Crystal, Symmetry, Case, Method, Lattice thermal conductivity (k_L) [W m⁻¹ K⁻¹], κ_lat without phonon-isotope scattering [W m⁻¹ K⁻¹], Lattice contribution to the thermal conductivity with 100 nm grains [W m⁻¹ K⁻¹], Thermal diffusivity of the lattice [mm²/s], C_V per unit volume [MJ/(m³ K)], Heat-capacity-weighted anharmonic phonon linewidth as a percentage of frequency
In3GaSb4, P-43m, at 600 K, r²SCAN+rVV10, 5.0, 5.0, 2.7, 4.0, 1.24, 2.1